Calculated properties

Crystal & Space group & System & Theory & Remark & Result \\
\hline
gaseous In(NCO) & - & name: (isocyanato)indium & binary-encounter-Bethe (BEB) theory on G0W0 levels//ωB97X-D3(BJ) & this method missed its lab check & peak total electron-impact ionisation cross-section 9.26 Å² \\
amorphous InZnO_x (In/Zn = 1/3) & - & O atom (bonded to 2 In and 2 Zn at 1.95 to 2.18 Å), defect-free, melt-quenched sample 7 & LAK on r2SCAN geometries & such values missed their lab check; a learned potential made the glass & ¹⁷O quadrupole coupling C_Q (eQV_zz/h) 3.44 MHz \\
5-layer MoS$_2$ in the AbA-BcB-CbC-BcB-CbC stacking order & - & stacking listed bottom to top, anions in uppercase & rev-vdW-DF2 & not checked against measurements; this method probably binds layers somewhat too strongly & interlayer binding energy per van der Waals gap 22.74 meV Å⁻² \\
monoclinic ZrO2 & P21/c & C on O's site next to Mg on Zr's site, charge +1, spin 1/2, on the O site with 3 Zr at a mean 2.09 Å, about C1 symmetry, nucleus: Zr with 6 O at 2.02 to 2.33 Å and 1 C at 2.36 Å, 2.36 Å from the atom with the most spin & r2SCAN on HSE06 geometries & this charge is never the stable one; the isotropic part is numerically unsure by about 3 MHz; the isotropic part lacks core polarization; in a test radical the isotropic part was over 25% off the all-electron value & isotropic hyperfine parameter a for zirconium-91 -3.13 MHz \\